Computed values

Within r²SCAN, the 193Ir Mössbauer spectrum of La2IrPdAs2O2 (space group P-4m2, no. 115) is found to have a quadrupole splitting (Ir) of 0.34 mm/s, a field gradient Vzz (Ir) of 2.17 ×10²¹ V/m² and a field gradient's asymmetry (Ir) of 0.00.

Within r²SCAN, Pt2ZrGa (space group P6_3/mmc, no. 194) is found to have a field gradient Vzz (Pt) of -13.2 ×10²¹ V/m² and a field gradient's asymmetry (Pt) of 0.00.

Hf2Ti3Fe2 (space group C2/m, no. 12) was studied in r2SCAN + SOC, where its magnetic anisotropy constant equals 0.18 MJ/m³ and its magnetic anisotropy energy equals 0.065 meV per magnetic atom.

A neutral Hf vacancy in Hf6Rh7Al16 (space group Fm-3m) (Hf-rich) was studied in r²SCAN, where its unrelaxed formation energy equals 3.61 eV.

Within HSE, KMgFe2Cl8 (space group C2/m, no. 12) is found to have a calculated band gap of 0.4 eV.

Y3C2 (space group P-3m1, no. 164) was studied in r2SCAN+rVV10, where its states at the Fermi level per eV per atom of its element (Y 4d) equals 0.11 and its states at the Fermi level per eV per atom of its element (C 2p) equals 0.084.

La2NiIrGa (space group P4/nmm, no. 129) was studied in r²SCAN, where its quadrupole coupling size (Ir) equals 291 MHz and its highest NQR line (Ir) equals 145 MHz.

Ba3Ga2Sb4 (space group C2/m, no. 12) was studied in r2SCAN + SOC (remark: The undoped crystal's own electrons and holes change the coefficient by 10 μV/K or more up to 10²⁰ per cm³ at 300 K, up to 10²¹ at 600 K and up to 10²¹ at 900 K, and the second set's often at heavier doping and lower temperature too. Those values, of which some even have their sign reversed, hang on the overlap, and on giving electrons and holes the same relaxation time. r2SCAN can close a real gap. HSE06 gives these bands no gap), where its undoped Seebeck coefficient (third, 600 K) equals 8 μV/K.

FeRh5Ga2 (space group I4/mmm, no. 139) was studied in r2SCAN + SOC, where its orbital moments (spins along c, Fe) equals 0.056 μB and its orbital moments (spins along a, Fe) equals 0.060 μB.

Sr2SiSe4 (space group Ama2, no. 40) was studied in r2SCAN+rVV10, where its rms displacement along one axis at 298 K (Sr) equals 0.139 Å, its rms displacement along one axis at 298 K (Si) equals 0.101 Å and its rms displacement along one axis at 298 K (Se) equals 0.116 Å.

A sulfur antisite on the nitrogen site (S_N) in La3ONS2 (space group C2/m, no. 12) was studied in r2SCAN with HSE06 band edges (remark: further charges may be stable), where its transition level above valence band (+1/0) equals 2.88 eV and its transition level below conduction band (+1/0) equals 0.04 eV.

Within r2SCAN + SOC, NiPd8Ag2 (space group C2/m, no. 12) is found to have an orbital moments (spins along [0.26 0 1], Ni) of 0.080 μB and an orbital moments (spins along [1 0 −0.85], Ni) of 0.079 μB.

Within r2SCAN + SOC, lanthanum fluoroselenide (space group P6_3/mmc, no. 194) is found to have a undoped conductivity over relaxation time (900 K) of 1.9e-05 ×10¹⁸ per Ω m s.

Within r2SCAN + SOC, electrons in HfGeTe (space group P4/nmm, no. 129) (remark: The undoped crystal's own electrons and holes change the coefficient by 10 μV/K or more up to 10²¹ per cm³ at 300 K, up to 10²¹ at 600 K and up to 10²¹ at 900 K, and the second set's often at heavier doping and lower temperature too. Those values, of which some even have their sign reversed, hang on the overlap, and on giving electrons and holes the same relaxation time. r2SCAN can close a real gap. HSE06 gives these bands no gap) is found to have a Seebeck coefficient at 600 K (doping 1e+20 per cm³) of -4 μV/K.

The 193Ir Mössbauer spectrum of PdIrVS4 (space group Imma, no. 74) was studied in r²SCAN, where its quadrupole splitting (Ir) equals -1.00 mm/s, its field gradient Vzz (Ir) equals -6.45 ×10²¹ V/m² and its field gradient's asymmetry (Ir) equals 0.10.

the amorphous Al0.8Ga0.2O1.5/4H-SiC interface was studied in r²SCAN (remark: a learned potential made the glass), where its insulator density equals 3.468 g/cm³ and its insulator's optical permittivity equals 2.853.

Within r2SCAN with HSE06 band edges, interstitial Ga in La3GaO6 (space group Cmc21) is found to have a transition level above valence band (-1/-2) of 4.16 eV, a transition level below conduction band (-1/-2) of 1.32 eV, a transition level above valence band (-2/-3) of 4.64 eV and a transition level below conduction band (-2/-3) of 0.84 eV.

Within r²SCAN, YPtAu2 (space group I4/mmm) is found to have a field gradient Vzz (Pt) of -24.3 ×10²¹ V/m², a field gradient's asymmetry (Pt) of 0.00, a field gradient Vzz (Au) of -0.66 ×10²¹ V/m² and a field gradient's asymmetry (Au) of 0.00.

The 197Au Mössbauer spectrum of Sc4Ir2Au (space group R-3m, no. 166) was studied in r²SCAN, where its quadrupole splitting (Au) equals -0.14 mm/s, its field gradient Vzz (Au) equals -1.36 ×10²¹ V/m² and its field gradient's asymmetry (Au) equals 0.00.

Within r²SCAN, monoclinic libethenite (dicopper hydroxide phosphate) (at a temperature of 300 K) is found to have a four phonon percent of heat carrying phonons scattering of 11 and a tunnelling percent of conductivity of 36.

Within r²SCAN, Sr3PtZn3 (space group C2/m, no. 12) is found to have a field gradient Vzz (Pt) of -10.9 ×10²¹ V/m² and a field gradient's asymmetry (Pt) of 0.67.

Within r²SCAN, the 193Ir Mössbauer spectrum of IrV3O9 (space group C2/c, no. 15) is found to have a quadrupole splitting (Ir) of -0.80 mm/s, a field gradient Vzz (Ir) of -5.04 ×10²¹ V/m² and a field gradient's asymmetry (Ir) of 0.44.

The 197Au Mössbauer spectrum of Ba2AgAuP2 (space group P-6m2, no. 187) was studied in r2SCAN+rVV10, where its quadrupole splitting (Au) equals 5.85 mm/s, its field gradient Vzz (Au) equals 55.2 ×10²¹ V/m² and its field gradient's asymmetry (Au) equals 0.00.

The 193Ir Mössbauer spectrum of La3Ir (space group Pnma, no. 62) was studied in r²SCAN, where its quadrupole splitting (Ir) equals 4.11 mm/s, its field gradient Vzz (Ir) equals 26.6 ×10²¹ V/m² and its field gradient's asymmetry (Ir) equals 0.10.

Within HSE06 + SOC, electrons in LiYF4 (space group I41/a) is found to have a highest power factor over relaxation time (300 K) of 3.3 ×10¹⁰ W/(m K² s), a highest power factor over relaxation time (600 K) of 7.9 ×10¹⁰ W/(m K² s) and a highest power factor over relaxation time (900 K) of 13 ×10¹⁰ W/(m K² s).

Cs2TiF7 (space group C2/c) was studied in r2SCAN shifted to the HSE06 gap, where its direct absorption at 589 nm equals 18 per μm.

The 197Au Mössbauer spectrum of Ba3AuGa (space group Fmmm, no. 69) was studied in r²SCAN, where its quadrupole splitting (Au) equals -1.78 mm/s, its field gradient Vzz (Au) equals -15.1 ×10²¹ V/m² and its field gradient's asymmetry (Au) equals 0.84.

Within r²SCAN, LaFeSi (space group Pnma, no. 62) is found to have a Neel temperature of 329 K, a mean field temperature of 487 K, a Curie Weiss temperature of -352 K, a magnon bandwidth of 241 meV, a fastest magnon speed of 60 km/s and a slowest magnon speed of 39 km/s.

Electrons in BaSi4O9 (space group P-6c2, no. 188) was studied in r2SCAN + SOC, where its highest power factor over relaxation time (900 K) equals 19 ×10¹⁰ W/(m K² s).

Within r²SCAN, ThOsH6 (space group R-3m) is found to have a quadrupole coupling size (Os) of 52.1 MHz and a highest NQR line (Os) of 26.0 MHz.

Within HSE06 + SOC, electrons in SrCa2(PO4)2 (space group R-3m, no. 166) is found to have a highest power factor over relaxation time (300 K) of 14 ×10¹⁰ W/(m K² s), a highest power factor over relaxation time (600 K) of 33 ×10¹⁰ W/(m K² s) and a highest power factor over relaxation time (900 K) of 54 ×10¹⁰ W/(m K² s).

Cs2NiCrSe4 (space group C2/c, no. 15) was studied in r2SCAN+rVV10 shifted to the HSE06 gap, where its direct absorption at 589 nm equals 12 per μm.